| Formula | Symmetry | System | Functional | Remark | Result |
|---|---|---|---|---|---|
| gas-phase reaction Ge(NMe2)4 + HF → GeF(NMe2)3 + HNMe2 | - | - | transition-state theory on PBE0-D3(BJ) | not checked against measurements; the reactants first form a complex; the barrier from the reactants' complex may be much higher | log10 of the rate per molecule in s⁻¹ under 100 Pa of the co-reactant (200 °C) 2.8; log10 of the rate per molecule in s⁻¹ under 100 Pa of the co-reactant (300 °C) 2.8; log10 of the rate per molecule in s⁻¹ under 100 Pa of the co-reactant (400 °C) 2.8 |
| monoclinic hafnium(IV) oxide | P2_1/c | Sn-H pair (Sn_Hf–H_i), charge 0, spin 1/2, about C1 symmetry, nucleus: O with 1 H at 0.97 Å, 2 Hf at 2.14 to 2.24 Å and 1 Sn at 2.29 Å, 2.29 Å from the atom with the most spin | PBEsol on HSE06 geometries | this charge is never the stable one | isotropic ¹⁷O hyperfine coupling a -69.2 MHz; axial ¹⁷O hyperfine coupling b (A∥ = a + 2b) -8.14 MHz; quadrupole coupling eQVzz/h of ¹⁷O -5.78 MHz; net spin on the atom (in its Voronoi cell) 0.060 electrons |
| cyclo[CH(SiH2)CHCHCHCH](ads) → Cp(ads) + SiH2(ads) on the Si-terminated (111) surface of C54-TiSi2 | - | - | harmonic transition-state theory on RPBE//rev-vdW-DF2 | - | log10 of the forward rate constant in s⁻¹ (200 °C) 6.6; log10 of the forward rate constant in s⁻¹ (300 °C) 7.6; log10 of the forward rate constant in s⁻¹ (400 °C) 8.4 |
| H out-diffusion at Si-terminated NiSi2(111) | - | 2.0 H nm⁻², initial state: lowest-energy site 2.58–5.16 Å deep, final state: lowest-energy site ≤ 2.58 Å deep | r²SCAN+rVV10 on rescaled rev-vdW-DF2 geometries | not checked against measurements | overall barrier (without zero-point energy) 0.27 eV |
| LaPt4In | F-43m | crystal structure from r2SCAN | r²SCAN + Boltzmann transport with a constant mean free path | not checked against measurements | transverse orbital magnetoresistance Δρ/ρ (averaged over three axes, with field times mean free path at 100 T nm) 1.0 %; transverse orbital magnetoresistance Δρ/ρ (averaged over three axes, with field times mean free path at 1000 T nm) 46 %; longitudinal orbital magnetoresistance Δρ/ρ (averaged over three axes, with field times mean free path at 100 T nm) 0.68 %; longitudinal orbital magnetoresistance Δρ/ρ (averaged over three axes, with field times mean free path at 1000 T nm) 32 % |
| (CH3)3CN adlayer on the Si-terminated TaSi2 (10-12) facet | - | slab cell with a surface area of 2.04 nm² | RPBE//rev-vdW-DF2 | not checked against measurements; the surface itself rearranges; a forced packing, past saturation | mean formation energy per adsorbate (4.4 per nm², against CH4(g), NH3(g) and H2(g)) 4.91 eV |
| scission of SiI3CH2CHCH2* into SiI2CH2CHCH2* and I* on the (100) face of the δ phase of Ni2Si terminated by Ni (axes b < a < c) | - | - | harmonic transition-state theory on rev-vdW-DF2 | this method missed its lab check on barriers | log10 of the forward rate constant in s⁻¹ (200 °C) 8.5; log10 of the forward rate constant in s⁻¹ (300 °C) 9.2; log10 of the forward rate constant in s⁻¹ (400 °C) 9.7; log10 of the backward rate constant in s⁻¹ (300 °C, per site at unit coverages) -10.9; log10 of the reaction probability per collision from the gas (300 °C) 0.0 |
| interstitial hydrogen in amorphous gallium zinc oxide (Ga:Zn = 5:1) | - | N = 174 atoms, sample 3, EF − E_CBM = 0, with respect to ½H2 | HISS | a learned potential made the glass; the activation energy is too high, to judge by measurements | lowest formation energy plus long-range migration barrier (charge +1) 1.57 eV |